Calculated properties

Crystal  Space group  Case  Functional  Remark  Result
Ag2SiTe3  Cmc2_1, no. 36  -  r²SCAN+rVV10  doubtful: it includes the strain energy of another functional's geometry  formation energy -0.06 eV/atom
Pd2Se3(0001) surface  R-3c, no. 167  5.5 Å film  GGA-PBEsol  -  density of states within about 0.4 eV of the Fermi level 0.934 states/eV per atom
La2Ni4GeP3  Cmm2, no. 35  As substitutional on P (site 3 of 3), 1 in 9  GGA-PBEsol  -  density of states within about 0.4 eV of the Fermi level 0.523 states/eV per atom
Ni6In2C(111) surface  Fm-3m, no. 225  17.3 Å film  r²SCAN  -  mean distance to the nearest neighbour 2.059 Å; distance between the film's outermost nuclei 15.88 Å; shortest distance between two atoms 1.851 Å
Nb2V3Al(10-10) surface  P6_3/mmc, no. 194  12.7 Å film  PET-MAD-S 1.6 (machine-learned potential)  -  surface energy 2.56 J/m2
MgYAl4  P-3m1, no. 164  -  GGA-PBEsol  -  volume 19.1 Å³/atom
Mo3Se3I  R-3, no. 148  neutral Mo interstitial, 28-atom cell  r²SCAN  doubtful: the average over energy may be far from the value at the Fermi level itself, and can even change the other way  density of states within about 0.4 eV of the Fermi level 0.318 states/eV per atom
VPd9Al2  P4/mmm  In substituting for Pd (site 1 of 4), 1 in 36  GGA-PBEsol  -  density of states within about 0.4 eV of the Fermi level 0.604 states/eV per atom; spin polarisation near the Fermi level 17.89 %; net spin moment of the cell 1.753 μB; largest spin moment on one atom 0.566 μB
Ti3CoIr2Rh3Al3  Imm2, no. 44  -  r²SCAN  -  transverse speed of sound in a polycrystal 3.364 km/s; elastic Debye temperature 465.6 K
TiMo3S8  Pmm2  neutral O interstitial, 24-atom cell, from the pure elements  rVV10  -  formation energy -0.49 eV
Hf5VC2N4  P3m1, no. 156  neutral Hf-on-vanadium antisite defect, 48-atom cell, from the pure elements  GGA-PBEsol  doubtful: the cells may differ in a second way, such as a distortion that only some of them made, so their differences needn't come from the stated change  formation energy -1.44 eV
In2TeSe  P-3m1, no. 164  nanosheet, 2 layers  PBEsol+D3(BJ)  -  electron affinity 4.74 eV
LaOH  R-3m, no. 166  neutral Li in an interstitial position, 24-atom cell  MVS  -  net spin moment of the cell 1.001 μB; largest spin moment on one atom 0.051 μB
CsCr5S8  C2/m, no. 12  Se substitutional on S (site 1 of 4), 1 in 16  GGA-PBEsol  not the ground state  net spin moment of the cell 30 μB; largest spin moment on one atom 2.773 μB
Sr2ScO3Cl  P4/nmm, no. 129  -  HSEsol  -  theoretical band gap 5.28 eV
MoFeRh14  P4/mmm, no. 123  Ni substitutional on Rh (site 2 of 5), 1 in 28  r²SCAN+rVV10  -  density of states within about 0.4 eV of the Fermi level 1.068 states/eV per atom; spin polarisation near the Fermi level -2.45 %; net spin moment of the cell 8.699 μB; largest spin moment on one atom 3.392 μB